DFT results

F on O's site next to Zn on Sn's site in rutile SnO2 (P42/mnm) (charge 0, spin 1/2, about Cs symmetry, nucleus: Sn with 6 O at 2.01 to 2.14 Å, 2.14 Å from the atom with the most spin) was studied in PBEsol on HSE06 geometries (remark: the isotropic part lacks core polarization), where its Fermi contact term of the ¹¹⁹Sn hyperfine interaction equals 166 MHz and its anisotropic ¹¹⁹Sn hyperfine coupling constant b (A∥ = a + 2b) equals 3.69 MHz.